First-principles data

transition-state theory on r2SCAN+rVV10 predicts that the reaction [C4H9O3P]H* + Ru(EtCp)2 → [C4H9O3P]Ru(EtCp)* + EtCpH (Ru(EtCp)2 = bis(ethylcyclopentadienyl)ruthenium) at a full inhibitor layer of butylphosphonic acid (bound by BuPO3H2 → PC4H10O3* + ½ H2; 5.6 per nm²) on bare TiN(100) surface (lateral cell area 1.78 nm², under 10 Pa of gas) (remark: not checked against measurements; from a constrained structure, not a true saddle; its electronic state is in doubt; the final products' energy is unknown; with estimated vibrations) has a log10(r_net / s⁻¹) per site at 150 °C, competing reactions neglected of -104.9, a log10(r_net / s⁻¹) per site at 250 °C, competing reactions neglected of -85.0 and a log10(r_net / s⁻¹) per site at 350 °C, competing reactions neglected of -71.5.
PBEsol in Quantum ESPRESSO on r2SCAN+rVV10 geometries gives a shorted capacitor of wurtzite Al0.67Sc0.33N (0001) between Hf-ended HfN(111) electrodes (8 cation planes thick, ordered alloy with zigzag chains of the rarer cation, rock-salt HfN strained to fit the film, abrupt single-domain model) (remark: not checked against measurements; a band edge is near the Fermi level in r2SCAN+rVV10, so carriers may spill into the film) an out-of-plane internal field E_int in the film (positive if parallel to the polarization) of -2.3 MV/cm.
PBEsol gives a random distribution of Ta on the Si sublattice of tetragonal Ta₂Si (I4/mcm) (6.2 defects per 100 lattice sites, i.e. 19% of the Si sublattice) (remark: many defects may have changed form on relaxing) a minimum interatomic distance r_min for Si-Si pairs of 2.47 Å, a d_min(Si–Ta) of 2.50 Å and a minimum interatomic distance r_min for Ta-Ta pairs of 2.51 Å.
r2SCAN predicts that an In atom (bonded to 5 O; to 6 O without the defect; 2.70 Å from the defect) at interstitial H (charge -1; as a hydroxyl; nearest metals In at 2.5 Å, In at 2.6 Å, In at 2.6 Å, In at 2.7 Å and Zn at 3.4 Å) in amorphous In-Ga-Zn oxide (In:Ga:Zn = 5:1:3) (remark: not checked against measurements; a learned potential made the glass; it may ionize in a larger cell; metals trap two of the electrons, and in HSE06 such forms are almost never as stable as charge +1; includes a lasting rearrangement of the glass; without the cell's charged background, about 0.2 eV higher per unit of positive charge; with the core hole its sign may differ) has an initial-state In 1s binding energy relative to the average for indium in the defect-free film of 0.20 eV and an In 1s BE shift (initial state only, same atom, defective minus pristine) of 0.36 eV.
PBE0-D3(BJ) on r2SCAN+rVV10 geometries predicts that the reaction Si-Si + H2O → Si-OH + H-Si of one molecule with one Si-Si bond in silicon-rich amorphous SiN:H containing 13 at.% hydrogen (modeled as Si₅₂N₅₆H₁₆) (for the bond with the lowest-lying transition state identified) (remark: barely checked against measurements; the glass is a bond-switching model; probably about 0.2 eV too low, to judge by coupled cluster on molecules) has an ETS − E(lowest state of the molecule beside the bond) of 0.82 eV.
ωB97X-D3(BJ) gives gaseous Mg(iPr-amd)2 (name: bis(N,N'-diisopropylacetamidinato)magnesium) a magnesium–nitrogen distance (centre to ligand) of 2.050 Å, a smallest N–Mg–N bond angle of 66 degrees and a largest N–Mg–N bond angle of 135 degrees.
r2SCAN with semicore states predicts that the 18 In atoms in amorphous indium-zinc oxide (1:3 In:Zn) (pristine structure from quench run 4) (remark: such values missed their lab check, which had only other elements; a learned potential made the glass) has a mean absolute ¹¹⁵In NQCC (C_Q) over all In nuclei of 193 MHz, an average absolute nuclear quadrupole coupling constant (C_Q) of ¹¹⁵In for the 9 sites with 5-fold oxygen coordination of 229 MHz and an average absolute nuclear quadrupole coupling constant (C_Q) of ¹¹⁵In for the 9 sites with 6-fold oxygen coordination of 158 MHz.
ωB97M-V without VV10//ωB97X-D3(BJ) gives gaseous Zn(OH)2 (name: dihydroxozinc) a dipole moment of 1.84 D.
r2SCAN+rVV10 predicts that the band of the symmetric C-H stretch of CH3 bonded to C (3 modes per cell) at the reacting site after the step Si-H* + Hf(NEtMe)4 → Si-Hf(NEtMe)3* + HNEtMe on H-passivated Si(100)-2×1 surface made up of H–Si–Si–H dimers (slab model with a cell area of 1.2 nm²) (remark: the product may have lower forms) has an intensity-weighted average harmonic wavenumber of 3011 cm^-1, an anharmonic vibrational frequency in the Morse approximation of 2882 cm^-1 and a harmonic frequency of the deuterated isotopologue (D replacing H) of 2163 cm^-1.
harmonic transition-state theory on rev-vdW-DF2 gives the cleavage of adsorbed SiBr₃I into adsorbed SiBr₂I and one Br adatom on the Si-terminated (021) face of TiSi₂ in the C49 structure (lattice constants ordered a < c < b) (remark: this method missed its lab check on barriers; the surface itself rearranges; a bond is so stretched that an adsorbate may be little more than its pieces) a log10 of the site-normalized backward rate constant in s⁻¹ at unit coverages, 300 °C of -2.7.
transition-state theory on optB88-vdW//r2SCAN+rVV10 gives the reaction O-H* + MoOCl4 → O-MoOCl3* + HCl on Cu2O(100) with 5.6 bridging OH per nm² (a model of copper's native oxide) (1.43 nm² cell, gas at 10 Pa) (remark: r2SCAN+rVV10 missed its lab check on sticking probabilities; a spin crossing wasn't calculated; an electron probably moves on adsorption; with estimated vibrations) an Arrhenius activation energy at 250 °C, relative to the adsorbed state of 0.60 eV and a log10 of the forward rate constant from the adsorbed state (s⁻¹) at 250 °C of 6.8.
r2SCAN+rVV10//rev-vdW-DF2 gives Mn(CO)₅Cl in solid form (crystal of discrete molecules packed in Pnma, primitive cell of 4 f.u.) (remark: the same calculation in rev-vdW-DF2 missed its lab check on differences between like compounds; melting and decomposition are ignored) a log10(p_vap/Pa) at -25 °C of -3.5, a log10(p_vap/Pa) at 25 °C of -0.3, a log10(p_vap/Pa) at 75 °C of 2.0 and a T_sub at a vapor pressure of 1 Torr of 352 K.
RPBE//r2SCAN+rVV10 gives the reaction C2H5S* + H2 → EtSH + H* at a full inhibitor layer of ethanethiol (bound by EtSH → C2H5S* + ½ H2; 6.3 per nm²) on pristine Ru(0001) (1.57 nm² periodic slab model) (remark: r2SCAN+rVV10 missed its lab check on layers' densities and losses; a lower path may exist) a ΔE‡ (from the adsorbed state) of 1.12 eV, a transition-state energy referenced to the reactants at infinite separation of 1.15 eV and a largest barrier from a minimum on the path itself of 1.01 eV.
B3LYP-D4/C-PCM gives the third transition state in the aqueous cleavage of the Si-O bond of SiF3-OGe(OH)3 (a cluster model of SiGe's oxide) by H3PO4 (3 further explicit waters, etchant at 1 mol/L, associative path; at this point: H transfer) a Si–O(leaving group) distance of 1.818 Å and an absolute value of the imaginary frequency of 579 cm^-1.
B2GP-PLYP-D3(BJ)//ωB97X-D3(BJ) gives the gas-phase dissociative ionization e⁻ + SnMe3(OSiMe3) → SnMe3 + OSiMe3⁺ (rearranged) + 2 e⁻ (remark: not checked against measurements) a thermodynamic threshold energy at 0 K of 10.35 eV.
ωB97M-V//ωB97X-D3(BJ) predicts that the gas-phase dissociative ionization e⁻ + AlMe2(OSiH3) → AlMe(OSiH3) + CH3⁺ + 2 e⁻ (remark: not checked against measurements) has a thermodynamic threshold energy at 0 K of 13.36 eV.